Relaxed structures from a DFT study of Ir on Al's site in AlN (P63mc)

They can include metastable forms, forms that only their symmetry keeps from distorting, and reference structures, such as a clean host or a free molecule. Many lattices were held, and may come from another functional. Learned potentials proposed many of the starting structures, and made any amorphous part.

A supercell with the defect (79 Al, 1 Ir and 80 N atoms, charge -2), relaxed in HSE06:
160
Lattice="-12.4285 0 0 6.2142 -5.3817 9.9579 -1.5536 13.4542 0" pbc="T T T"
Al -6.201 1.791 0.006
Al -3.098 1.787 0.007
Al -4.654 4.485 0.011
Al -1.548 4.482 0.006
Al -12.432 7.178 0.013
Al -9.321 7.182 0.012
Al -6.209 7.177 0.005
Al -3.108 7.176 0.011
Al -10.882 9.864 0.01
Al -1.565 9.865 0.012
Al -9.319 12.545 0.002
N -4.707 -0.881 1.832
N -10.874 -0.896 1.885
N -7.78 -0.901 1.899
N -1.541 -0.89 1.852
N -9.322 1.796 1.878
N -6.213 1.798 1.904
N -3.104 1.781 1.91
N -0.002 1.792 1.898
N -10.877 4.491 1.896
N -7.769 4.489 1.892
N -4.655 4.478 1.908
N -1.554 4.48 1.905
N -9.325 7.182 1.91
N -6.207 7.161 1.883
N -3.112 7.171 1.902
N -0.011 7.181 1.913
N -10.891 9.863 1.907
N -7.785 9.875 1.875
N -4.673 9.865 1.882
N -1.577 9.866 1.905
Al -4.69 11.693 2.393
Al -10.871 0.897 2.476
Al -7.772 0.898 2.474
Al -4.666 0.887 2.502
Al -1.549 0.877 2.52
Al -9.32 3.588 2.473
Al -6.219 3.59 2.486
Al -3.106 3.576 2.499
Al 0.003 3.583 2.487
Al -10.88 6.286 2.495
Al -7.763 6.286 2.498
Al -4.665 6.278 2.501
Al -1.563 6.277 2.505
Al -9.322 8.98 2.51
Al -6.232 8.966 2.526
Al -3.136 8.967 2.545
Al -0.026 8.982 2.522
Al -10.884 11.661 2.491
Al -7.775 11.659 2.478
Al -1.558 11.667 2.488
N -3.172 -1.371 4.182
N -6.411 8.847 4.318
N -9.319 -1.783 4.39
N -6.244 -1.783 4.376
N 0.063 -1.756 4.364
N -7.777 0.903 4.385
N -4.704 0.948 4.401
N -1.516 0.912 4.413
N 1.568 0.909 4.382
N -9.33 3.584 4.38
N -6.231 3.593 4.388
N -3.108 3.573 4.397
N 0.012 3.589 4.387
N -7.796 6.241 4.392
N -4.673 6.245 4.396
N -1.551 6.244 4.398
N 1.542 6.29 4.394
N -3.031 8.837 4.419
N -9.368 8.987 4.401
N -0.032 8.993 4.413
Al -1.546 -0.966 5.02
Al -7.775 -0.895 4.975
Al -4.721 -0.864 4.982
Al 1.569 -0.883 4.978
Al -9.322 1.798 4.973
Al -6.235 1.812 4.983
Al -3.099 1.764 4.977
Al 0.013 1.795 4.981
Al -7.782 4.479 4.976
Al -4.669 4.467 4.98
Al -1.549 4.462 4.976
Al 1.554 4.495 4.97
Al -3.122 7.128 5.009
Al -9.319 7.191 4.966
Al -6.23 7.181 4.966
Al -0.023 7.196 4.976
Al -7.75 9.859 4.965
Al -1.653 9.918 5.019
Al 1.524 9.876 4.98
Ir -4.388 10.348 5.021
N -6.209 -3.586 6.88
N 0.026 -3.583 6.922
N 3.115 -3.58 6.882
N -7.761 -0.896 6.883
N -4.662 -0.888 6.89
N 1.572 -0.893 6.885
N -1.504 -0.843 6.942
N -6.219 1.795 6.889
N -3.106 1.794 6.885
N 0.021 1.807 6.885
N 3.112 1.792 6.877
N -7.773 4.471 6.878
N -4.666 4.471 6.883
N -1.548 4.465 6.877
N 1.56 4.487 6.872
N -6.221 7.144 6.877
N -3.096 7.133 6.901
N -9.32 7.177 6.875
N 0.001 7.173 6.883
N -3.061 -3.681 7.045
Al -3.063 -1.837 7.387
Al -6.204 8.947 7.435
Al -6.199 -1.801 7.468
Al 0.011 -1.787 7.488
Al 3.116 -1.794 7.473
Al -7.765 0.894 7.474
Al -4.656 0.895 7.474
Al -1.541 0.921 7.482
Al 1.56 0.896 7.471
Al -6.219 3.586 7.476
Al -3.11 3.582 7.467
Al 0.01 3.589 7.466
Al 3.107 3.583 7.467
Al -7.768 6.269 7.456
Al -4.665 6.273 7.47
Al -1.548 6.259 7.462
Al 1.558 6.282 7.457
Al -3.067 8.934 7.485
Al 0.013 8.976 7.464
Al 3.117 8.977 7.452
N -4.669 -4.495 9.363
N -1.522 -4.506 9.4
N 1.568 -4.478 9.361
N 4.664 -4.48 9.353
N -6.211 -1.793 9.373
N -3.101 -1.785 9.352
N 0.013 -1.79 9.389
N 3.114 -1.795 9.378
N -4.663 0.906 9.379
N -1.554 0.918 9.382
N 1.56 0.895 9.368
N 4.661 0.896 9.375
N -6.223 3.587 9.376
N -3.115 3.589 9.367
N 0.001 3.588 9.359
N 3.104 3.582 9.361
N -7.768 6.268 9.355
N -4.663 6.27 9.371
N -1.557 6.266 9.35
N 1.554 6.277 9.358
Al -3.098 -3.59 9.909
Al -4.647 -0.9 9.943
Al -1.556 -0.891 9.94
Al -6.216 7.174 9.948
Al -0.015 7.18 9.921
Al 3.116 7.181 9.933
Al -6.209 -3.594 9.953
Al -1.556 4.481 9.954
Al 1.552 4.479 9.954
